Computed values

silicon-doped ZrO2 in the polar Pca2_1 phase, Si on 6.25% of cation sites (no applied stress, random alloy modelled by one Zr30Si2O64 SQS, single-domain, axis convention: 1 the longest axis, 3 parallel to P on the fluorite-referenced branch) was studied in hybrid DFT (HSE06) (remark: not checked against measurements; the polar phase is strongly distorted), where its C44 equals 78 GPa, its C55 equals 5 GPa and its C66 equals 80 GPa.